| compound | symmetry | case | theory | remark | result |
|---|---|---|---|---|---|
| orthorhombic Ti₆WAl₅ | #65 | (010) facet, 12.3-Å-thick slab | EAM (force field) | - | surface energy γ 1.0 J m-2 |
| orthorhombic Ta₃Pd | #65 | (100) facet, 3.4-Å-thick slab | r²SCAN+SOC | - | E_vac − E_F 4.3 eV |
| monoclinic RbNaCuP | #11 | - | hybrid DFT (HSE06) | - | calculated maximum gap around the Fermi energy 1.560 eV; calculated E_gap (HOMO-LUMO) 1.560 eV |
| Hf2VC3 | P-3m1 | B substituting for C (next to 3 Hf and 3 V), 1 in 12 | hybrid DFT (HSE06) | doubtful: it includes the strain energy of another functional's geometry | ΔE_sub 0.4 eV |
| tetragonal Zr₄NbC₄ | #87 | - | DFT (r2SCAN) | - | unit cell dimension a 7.333 angstrom; c-axis length 4.722 angstrom |
| orthorhombic Zr₃MoRu₂Si₃ | #38 | (010) facet, 17.7-Å-thick slab | DFT (r2SCAN) | - | surface energy γ 2.6 J m-2 |
| monoclinic Mo₂ReSe₆ | #8 | sheet, 2 layers thick | rVV10 | - | cleaving energy 0.5 J m-2 |
| Ba₃Ag₅ | - | (110) film, ca. 9 Å thick, outermost barium exchanged for lanthanum | AM05 | - | E_vac − E_F 2.2 eV |